Crystal, Symmetry, System, Theory, Remark, Result
Rh4CrTi5 (110), P4/mmm, 6.3 Å thin film, DFT (PBEsol), -, spin polarisation in the vicinity of the Fermi level -7.87 %; largest local spin magnetic moment μ_spin 2.367 μB
Zr2TiVN4, R3m, "Fe substituting for V, 1 in 4", DFT (PBEsol), -, spin polarisation in the vicinity of the Fermi level 3.17 %; total spin magnetic moment of the cell 4.355 μB; largest local spin magnetic moment μ_spin 2.957 μB
ZnCuNiRh (110), F-43m, 4.1 Å thin film, vdW-DF-cx, doubtful: the smearing may have much effect on the result, spin polarisation in the vicinity of the Fermi level -38.80 %; largest local spin magnetic moment μ_spin 0.377 μB
Mn3Cr2V, P4/mmm, "Co substitutional on Cr (Co_Cr), substituted fraction x = 1/8", r²SCAN+rVV10, doubtful, spin polarisation in the vicinity of the Fermi level 41.10 %; total spin magnetic moment of the cell 29.05 μB; largest local spin magnetic moment μ_spin 3.659 μB
SnCo2Mn, Fm-3m, "Rh substitutional on Co (RhCo), substituted fraction x = 1/16", optPBE-vdW, "doubtful: the average over energy may be far from the value at the Fermi level itself, and can even change the other way", spin polarisation in the vicinity of the Fermi level 53.22 %
half-Heusler BiPdDy, -, -, DFT (r2SCAN), -, spin polarisation in the vicinity of the Fermi level -89.79 %
NiPdCo4 (11-20), P-6m2, 5.1 Å thin film, BEEF-vdW, doubtful, spin polarisation in the vicinity of the Fermi level -77.56 %
SnNiMn (110), F-43m, 6.1 Å thin film, hybrid DFT (HSE06), doubtful, spin polarisation in the vicinity of the Fermi level 10.68 %
InVTiC, P63mc, "neutral vacancy on the In sublattice (v_In), calculated in a cell of 32 atoms", DFT (r2SCAN), -, spin polarisation in the vicinity of the Fermi level 11.14 %; largest local spin magnetic moment μ_spin 0.863 μB
Mn, I-43m, "substitutional Ga (GaMn) (site 4 of 4), substituted fraction x = 1/29", DFT (r2SCAN), doubtful, spin polarisation in the vicinity of the Fermi level -8.77 %; largest local spin magnetic moment μ_spin 3.936 μB
CuAg3Co3 (11-20), R3m, 4.0 Å thin film, DFT (PBEsol), doubtful, spin polarisation in the vicinity of the Fermi level -64.78 %
CuFr2F6, Fm-3m, "Cl substitutional on F (ClF), substituted fraction x = 1/24", DFT (PBEsol), -, spin polarisation in the vicinity of the Fermi level 71.38 %; total spin magnetic moment of the cell 4 μB; largest local spin magnetic moment μ_spin 0.541 μB
Cr2W3N5, P-6m2, "neutral vacancy on the Cr sublattice (VCr), calculated in a cell of 40 atoms", hybrid DFT (HSE06), -, spin polarisation in the vicinity of the Fermi level 6.22 %; total spin magnetic moment of the cell 12.94 μB; largest local spin magnetic moment μ_spin 2.422 μB
Pt4NiAu, P4/mmm, -, mBEEF, doubtful, spin polarisation in the vicinity of the Fermi level -12.91 %
VNaCs2I6, P-3m1, "neutral interstitial Cs (Cs_i), calculated in a cell of 30 atoms", DFT (r2SCAN), -, spin polarisation in the vicinity of the Fermi level 99.35 %; total spin magnetic moment of the cell 7 μB; largest local spin magnetic moment μ_spin 2.348 μB
Sn2IrEu (001), Cmcm, 7.5 Å thin film, DFT (PBEsol), -, spin polarisation in the vicinity of the Fermi level 52.23 %; largest local spin magnetic moment μ_spin 6.747 μB